Computed values

Crystal  Symmetry  Case  Method  Result  measured
LiNbO3-type magnesium metastannate  -  -  HSE  calculated band gap 4.23 eV  MgSnO3 (phase not stated): optical gap = 3.38 eV (film, direct allowed, spray-deposited from 1:1 Mg:Sn solution, annealed at 500 C, Tauc plot)
Au1 Cu1 S1  Cmcm  -  HSE  calculated band gap 1.74 eV  -
Cl4 F2 Rb2 Ti1  C2/m  -  r2SCANh  static dielectric constant 5.9  -
Ge1 O8 Ti3  Cmmm  -  r2SCANh  formation energy -2.95 eV per atom  -
Ba2 O1 Te1  P4/nmm  -  r2SCAN+rVV10  formation energy -2.52 eV per atom  -
Ba2Ir3O8  C2/m  (100) surface  r²SCAN  surface energy 0.69 J/m²  -
N4 Ta3 Ti1  Pm-3m  -  r2SCAN, for the best-conducting or the mean polarisation  energy of the lowest plasmon for the best-conducting or the mean polarisation 4.00 eV  -
Al4 C4 Si1  Pnma  temperature: 900, bands: hse06, carriers: holes, doping: 19  strained cells' stresses (r2SCAN+rVV10)  longitudinal modulus, as AMSET was given it 362 GPa  -
Ag1 In5 Se8  P-42m  -  rev-vdW-DF2  formation energy -0.46 eV per atom  -
Y2Ni2Sn  Immm  -  r2SCAN+rVV10  bulk modulus 100 GPa  -
PrNiZn  P-62m  (21-30) surface, no spin  r²SCAN  surface energy 1.19 J/m²  -
Fe4 Ni5  I4/mmm  -  r2SCAN, from the optical spectrum  plasma energy of the free electrons 6.40 eV  -